First-principles data

DFT (r2SCAN) run on Sr₂GeO₂S₂ [No. 12] finished: computed direct band gap = 2.744 eV
DFT (PBEsol) run on Zr₂Sn₂S₇Se [No. 8] finished: computed direct band gap = 0.244 eV
hybrid DFT (HSE06) run on perovskite SrBiO₃ finished: computed direct band gap = 2.228 eV
GW (G0W0@HSE06) run on BClBrI [P21/m], +1% biaxial strain in the (010) plane, other dimensions held finished: computed direct band gap = 6.821 eV
TM run on Ga2AlPSe3 [Cm] finished: computed direct band gap = 1.014 eV
hybrid DFT (HSE06) run on Cs₂Tl₂NiPdSe₄ [No. 25] finished: computed direct band gap = 1.289 eV
r2SCANh run on SiHBr₃ [No. 173] finished: computed direct band gap = 6.202 eV
DD-RSH-CAM run on GaVO4 [Cmcm] finished: computed direct band gap = 6.545 eV
r2SCAN0 run on Cu2NbVO6 [R3] finished: computed direct band gap = 2.412 eV
hybrid DFT (HSE06) run on Cu2GeSe3 [Cmc21], -0.5% biaxial strain in the (010) plane finished: computed direct band gap = 0.968 eV, elastic strain energy = 0.388 meV atom⁻¹, average of the two in-plane principal stresses (tension taken as positive) = -0.573 GPa [experiment: unstrained Cu2GeSe3 (Imm2): band gap = 0.8 eV]
hybrid DFT (HSE06) run on MgCl₂, atomically thin sheet, under an in-plane biaxial strain of +1% finished: computed direct band gap = 7.440 eV, elastic strain energy = 1.151 meV atom⁻¹, avg. in-plane σ_2D (tension > 0) = 0.478 N/m
rVV10 run on CO₂ [No. 167], 3 GPa finished: computed direct band gap = 6.639 eV
MVS run on IF₅ [No. 36], +3% (001) biaxial strain, out-of-plane dimension fixed finished: computed direct band gap = 6.120 eV
GFN1-xTB (tight binding) run on SnGe3Si10 [R3m], +2% biaxial strain in the (0001) plane, other dimensions held (remark: doubtful: the gap is so narrow that the bands may be crossed or inverted) finished: computed direct band gap = 0.694 eV
hybrid DFT (HSE06) run on Sc₆AlN₇ [No. 139] finished: computed direct band gap = 0.995 eV
DFT (r2SCAN) run on La₃AsS₃ [No. 11], uniaxial [001] strain of +0.8% finished: computed direct band gap = 0.630 eV